Q: What does hybrid DFT (HSE06) give for F_O in amorphous In-Ga-Zn-O (In:Ga:Zn = 3:1:2) (remark: a learned potential made the glass; not checked against measurements; the sites that gave a value needn't be typical; some of the neutral vacancies are shallow in r2SCAN, and may ionise in a larger cell)?
A: The standard deviation over sites of the Fermi level, counted upwards from the conduction band minimum, at which the ion takes two electrons and parts into a neutral O vacancy and a distant ion (charge +1) is 0.30 eV.

Q: What does DD-PBE0 give for substitutional F on the O site in amorphous In-Zn-O (In:Zn = 1:1) (remark: a learned potential made the glass; not checked against measurements; the sites that gave a value needn't be typical; some of the neutral vacancies are shallow in r2SCAN, and may ionise in a larger cell)?
A: The standard deviation over sites of the Fermi level, counted upwards from the conduction band minimum, at which the ion takes two electrons and parts into a neutral O vacancy and a distant ion (charge +1) is 0.24 eV.